Formula  Symmetry  System  Functional  Remark  Result
gas-phase dissociative ionization e⁻ + MgCpPh → MgPh⁺ + Cp + 2 e⁻  -  -  B2GP-PLYP-D3(BJ)//ωB97X-D3(BJ)  not checked against measurements  thermodynamic threshold (T = 0 K) 10.18 eV
HCOO adsorbed on Mo(321) with a precoverage of 3.0 (CH3)3CN nm⁻²  -  slab cell with a surface area of 1.67 nm²  r2SCAN+rVV10//rev-vdW-DF2  the same calculation in rev-vdW-DF2 missed its lab check on clean surfaces; the layer rearranges into a higher form than its reference, and a lower one may exist; the layer has a lower arrangement that the search missed; the search may have missed a lower arrangement of the layer  E_f [H2O(g)/CH4(g)/H2(g) reference] -0.21 eV
solid Ru(C20H28) (C20H28 has SMILES CC(C)(C)C([c-]1cccc1)C([c-]1cccc1)C(C)(C)C)  -  molecular crystal, space group P21212, 2 formula units per primitive cell, an ordered model of a disordered crystal  PBE0-D4//rev-vdW-DF2  the same calculation in rev-vdW-DF2 missed its lab check on differences between like compounds  ΔE_sub (static, no vibrations) 100.8 kJ mol⁻¹; subl. enthalpy (298 K) 96.5 kJ mol⁻¹; D4 dispersion contribution to the static sublimation energy 117.1 kJ mol⁻¹
pre-reaction complex of the gas-phase protolysis Mo(OH)2Cl3 + H2O → Mo(OH)3Cl2 + HCl  -  spin multiplicity 2  ωB97X-D3(BJ)  -  Mo–Cl distance (bond broken in the reaction) 2.46 angstrom; Mayer bond order of the Mo–Cl bond broken in the reaction 0.83; H–O distance (bond broken in the reaction) 0.97 angstrom; Mayer bond order of the H–O bond broken in the reaction 0.94; Mo-O bond distance (bond that forms during the reaction) 2.29 angstrom; Mayer bond order of the Mo–O bond formed in the reaction 0.35
heavily calcium-doped InAs (F-43m, 1.1×10²¹ dopant atoms/cm³ on 6.25% of the indium sites)  -  neutral dopants in a periodic supercell, lattice constants fixed at the undoped r2SCAN+rVV10 values, without SOC  LAK on r2SCAN geometries  not checked against measurements  free-hole count per dopant 1
bare rutile SnO2(110)  -  ordered monolayer of the thiol C11H25NS (R-SH → RS* + H*, R = 11-aminoundecyl, H* on a surface anion)  optB88-vdW on rev-vdW-DF2 geometries  not checked against measurements; sensitive to the slab's thickness; a small difference, which magnifies errors  energy change per molecule added on taking the packing density from 2.33 to 3.11 per nm² (negative if energy is released) -2.7 eV; energy change per molecule added on taking the packing density from 3.11 to 4.66 per nm² (negative if energy is released) -1.5 eV
the reaction SiCl4* → SiCl3* + Cl* on Ni-terminated δ-Ni2Si(100) (axes b < a < c) precovered with 5.7 CO per nm²  -  1.05 nm² cell  harmonic transition-state theory on RPBE//rev-vdW-DF2  the layer rearranges into a higher form than its reference, and a lower one may exist; may be too fast, as any rise to the separated fragments isn't counted; the reactant is unbound in this method, so this means little  log10 of the forward rate constant in s⁻¹ at 200 °C -0.9; log10 of the forward rate constant in s⁻¹ at 300 °C 1.3; log10 of the forward rate constant in s⁻¹ at 400 °C 2.9
hydroxylated (-111)-oriented monoclinic HfO2 surface with 2.3 × 10¹⁴ terminal and 2.3 × 10¹⁴ bridging OH per cm²  -  band of the Mo-O stretch of OH bonded to Mo (one mode per cell) at the reacting site after the step O-MoO2Cl* + H2O → O-MoO2(OH)* + HCl (earlier: MoO2Cl2 binds at O-H and loses Cl as HCl), 1.3 nm² per periodic cell  DFT (PBEsol)  not checked against measurements; the product may have lower forms  integrated IR absorption intensity per cell, polarised along the surface normal 89 km/mol
BH3 adsorbed on bare cubic TaN(100), distorted  -  coverage 0.65 per nm², intact  rev-vdW-DF2  the same calculation in r2SCAN+rVV10 missed its lab check; the thin slab distorts; counts from the monomer, though the vapour can be largely dimers; the surface is metastable, as it has a lower form  adsorption energy E_ads (negative = exothermic) -2.56 eV
Al2O3 on the As-terminated In0.5Ga0.5As(001) surface  -  As dangling bond (backed by one As, one Ga and one In) with O in place of the As (charge -2; 1.6 Å into the In0.5Ga0.5As from the interface; nearest its centre are O at 0.0 Å, Ga at 1.8 Å and In at 2.0 Å) in a stack  PBEsol on HSE06 geometries  atoms' shifts narrowly missed their lab check; one small model of the interface; the alloy is an ordered stand-in; includes a wider rearrangement of the stack  change in initial-state O 1s binding energy caused by the defect at one atom 4.3 Å from its centre -0.37 eV; change in initial-state Al 2p binding energy caused by the defect at one atom 4.3 Å from its centre -0.47 eV; change in initial-state Ga 2p binding energy caused by the defect at one atom 4.3 Å from its centre -0.38 eV; change in initial-state In 3d binding energy caused by the defect at one atom 4.4 Å from its centre -0.22 eV
wurtzite GaN  #186  substitutional W impurity at the Ga site, charge +1, spin 1, about C3v symmetry, nucleus: Ga with 4 N at 1.93 to 1.98 Å, 3.24 Å from the atom with the most spin, mean of 6 alike  PBEsol on HSE06 geometries  the isotropic part lacks core polarization  ⁶⁹Ga isotropic hyperfine coupling 70.5 MHz; ⁶⁹Ga anisotropic hyperfine parameter b (A∥ = a + 2b) 2.80 MHz
monoclinic ZrO2  P21/c  Cd on Zr's site, charge -1, spin 1/2, about C1 symmetry, nucleus: Zr with 7 O at 1.99 to 2.32 Å, 4.71 Å from the atom with the most spin  r2SCAN on HSE06 geometries  this charge is never the stable one  quadrupolar coupling constant of ⁹¹Zr -18.6 MHz; net spin within the atom's Voronoi cell 0.002 electrons
diamond cubic Si  #227  Pt–In complex (Pt_Si–In_Si), Q = 0, S = 1/2, point group ~Cs  PBEsol on HSE06 geometries  -  combined contribution of all indium atoms to the net spin magnetisation 0.02 electrons; combined contribution of all platinum atoms to the net spin magnetisation 0.15 electrons; combined contribution of all silicon atoms to the net spin magnetisation 0.84 electrons
KTaO3 (perovskite, 8 f.u. cell, 1 Na in place of K)  -  at equilibrium lattice parameters  r2SCAN+rVV10  not checked against measurements  E − 0.875 E(perovskite KTaO3) − 0.125 E(perovskite NaTaO3) 22.2 meV per formula unit
interstitial H at the interface between SiO2 and Si0.5Ge0.5(001) strained to the Si lattice  -  distance to interface 1 = 1.8 Å, in a-SiO2, CN(Si) = 1 at q = +1, CN(Si) = 1 at q = -1  hybrid DFT (HSE06)  one site in one model  shortest interatomic distance from the H atom to a bonded neighbour, Si, charge state +1 1.492 angstrom
carbon substituted for silicon near the interface of Al2O3 with the (0001) face of 4H-SiC  -  4.2 Å into 4H-SiC from interface 1 (Si face, (0001), 4H-SiC/Al2O3), site bonded to 4 C  TASK  one site in one model; shallow levels aren't counted  energetically favoured defect charge q throughout the energy gap of 4H-SiC 0.00 e
Pca2₁ HfO2 with 6.25% Sc on cation sites, compensated by vacancies on 1.56% of O sites  -  lattice-matched to the polar phase's (111) plane under +2% biaxial strain, own minimum-energy orientation, cation disorder from a single Hf30Sc2O63 SQS  HSE06 on r2SCAN+rVV10 geometries  not checked against measurements  energy referenced to the polar Pca21 film 0.0 meV per formula unit
H-saturated diamond(111) with a single H bonded to each surface C atom  -  ordered monolayer of the alkene C10H20 (C-H* + R-CH=CH2 → C-CH2CH2R*, R = octyl), molecular coverage 3.65 nm⁻², 1 per periodic cell  optB88-vdW on rev-vdW-DF2 geometries  this kind of calculation missed its lab check; such changes were mostly too negative  work function change upon coating (vacuum level shift, no band bending) -0.38 eV
a shorted capacitor of tetragonal (P4mm) BaTiO3 (001) between Pt(001) electrodes  -  17 cation planes thick, ending in TiO2, fcc Pt strained to fit the film, abrupt single-domain model, with Hf in place of all the outermost cations at its top interface, polarized toward the top interface  LDA on r2SCAN+rVV10 geometries  not checked against measurements; a band edge may be pinned at the Fermi level; carriers spilled into the film in r2SCAN+rVV10, so barriers and fields reflect a pinned band edge, not the interface in the reference capacitor  top-interface n-type SBH change from its stoichiometric value 0.65 eV
ZrO2 + 12.5 at.% Ce (cation basis), orthorhombic Pbca, antipolar  -  lattice-matched to the polar phase's (001) plane under +2% biaxial strain, own minimum-energy orientation, cation disorder from a single Zr28Ce4O64 SQS  r2SCAN+rVV10  not checked against measurements  smallest pseudocubic lattice constant 5.005 angstrom; intermediate axis length of the pseudocubic unit cell 5.215 angstrom; longest pseudocubic axis 5.413 angstrom
gas-phase dissociative ionization e⁻ + Hf(NHtBu)(OMe)3 → Hf(OMe)3⁺ + NHtBu + 2 e⁻  -  -  ωB97M-V//ωB97X-D3(BJ)  not checked against measurements  thermodynamic threshold (T = 0 K) 10.29 eV
the transition state of the gas-phase protolysis PtF6 + CH3SH → Pt(CH3S)F5 + HF  -  triplet path, step 2 of 2  ωB97X-D3(BJ)  -  H-F bond distance (bond that forms during the reaction) 0.99 angstrom; Mayer bond order of the H–F bond formed in the reaction 0.78
amorphous In2O3  -  O atom (neighbours In at 2.11 Å (which has 5 O), In at 2.18 Å (5 O), In at 2.27 Å (6 O), In at 2.27 Å (6 O); 2.71 Å from the defect) at an O vacancy (charge 0; the missing O was bonded to 4 In; nearest metals In at 2.0 Å, In at 2.1 Å, In at 2.3 Å, In at 2.8 Å and In at 3.4 Å)  r2SCAN ΔSCF  not checked against measurements; a learned potential made the glass; the structure isn't a minimum in HSE06; it may ionize in a larger cell  O 1s chemical shift in binding energy, referenced to the average of all O sites in the defect-free film 0.30 eV
bare bixbyite Y2O3(111)  -  Hf atom (in Cl3Hf; bonded to 3 Cl, and to 3 O of the surface) of reacted HfCl4 (split into Cl3Hf (on O and Y) and Cl (on Y)), coverage 0.52 per nm²  HSE06 ΔSCF on r2SCAN+rVV10 geometries  not checked against measurements; other products may be lower; less sure for a transition metal in a compound  Hf 4f7/2 binding energy shift relative to Hf bonded to 4 Cl in gas-phase HfCl4 -3.33 eV